- InScO3 (R3m), (11-20) surface, 6.8 Å film: DFT (r2SCAN) nearest-neighbor distance averaged over all atoms 2.021 angstrom, slab thickness d between the centres of the outermost atoms 5.624 angstrom, minimum nearest-neighbour distance 1.950 angstrom
- AuGa2 (Fm-3m), (111) surface, 7.0 Å film: DFT (r2SCAN) nearest-neighbor distance averaged over all atoms 2.613 angstrom, slab thickness d between the centres of the outermost atoms 5.038 angstrom, minimum nearest-neighbour distance 2.601 angstrom